First-principles data

We ran binary-encounter-Bethe (BEB) theory on G0W0 levels//ωB97X-D3(BJ) on gaseous [NbF5]2 (name: niobium pentafluoride dimer) (remark: not checked against measurements) and found that its 20 eV total electron ionisation (EI) cross-section is 2.11 Å², its 30 eV total electron ionisation (EI) cross-section is 7.75 Å², its 50 eV total electron ionisation (EI) cross-section is 14.0 Å², its 70 eV total electron ionisation (EI) cross-section is 16.9 Å², its 100 eV total electron ionisation (EI) cross-section is 18.5 Å² and its 200 eV total electron ionisation (EI) cross-section is 17.3 Å².